Calculated properties

## GeSn2Se6 (C2/m)
SCAN+rVV10 results
remark: doubtful
electron effective mass: 0.36 electron masses

## Al3InSb2P2 (P3m1)
HSE06 hybrid DFT results
electron effective mass: 0.15 electron masses

## AlCd2LiSe4 (I-42m)
GGA-PBEsol results
electron effective mass: 0.16 electron masses

## PbKF3 (Pmmn)
GGA-PBEsol results
remark: doubtful
electron effective mass: 0.79 electron masses

## PbSi7C8 (F-43m)
GGA-PBEsol results
electron effective mass: 0.52 electron masses

## Hg3In3AsP2Se3 (Cm)
HSE06 hybrid DFT results
electron effective mass: 0.04 electron masses

## MgPb3Se2Te2 (R3m)
r2SCAN meta-GGA results
electron effective mass: 0.24 electron masses

## GaInAs2O8 (C2)
DFT-LDA results
electron effective mass: 0.44 electron masses

## CoIr3Sb4TeSe3 (R3)
MS2 results
electron effective mass: 0.46 electron masses

## Ca2C3 (Pnnm)
TASK results
remark: doubtful
electron effective mass: 0.75 electron masses

## SnCdCuAgS4 (I-4)
HSE06 hybrid DFT results
electron effective mass: 0.16 electron masses

## AgYS2 (P-42_1m)
DFT-LDA results
electron effective mass: 0.49 electron masses

## GaCdSbS (R3m)
MS-PBEl results
electron effective mass: 0.05 electron masses

## RuTiLiSb (F-43m)
AM05 results
electron effective mass: 0.86 electron masses

## KIrTe2 (P-3m1)
GGA-PBEsol results
electron effective mass: 0.27 electron masses

## CsKS (P4/nmm)
WC results
electron effective mass: 0.30 electron masses

## Cs2MgPbSeS3 (Cm)
r2SCAN meta-GGA results
remark: doubtful
electron effective mass: 0.61 electron masses

## MgThBr6 (P-31m)
BEEF-vdW results
remark: doubtful
electron effective mass: 8.96 electron masses

## Sb2Ga2S5Se (C2)
GGA-PBEsol results
electron effective mass: 0.46 electron masses

## SiGe3N4 (Pm)
GGA-PBEsol results
electron effective mass: 0.45 electron masses

## In2LaNaI6 (R3)
GGA-PBEsol results
remark: doubtful
electron effective mass: 2.56 electron masses

## Na2N2C2SO (Pm)
r2SCAN+D3(BJ) results
remark: doubtful
electron effective mass: 0.91 electron masses

## AuLaO (P4/nmm)
WC results
remark: doubtful: the gap is so narrow that the bands may be inverted
electron effective mass: 0.29 electron masses

## La4Se3SCl4 (Pm)
HISS+SOC results
electron effective mass: 0.54 electron masses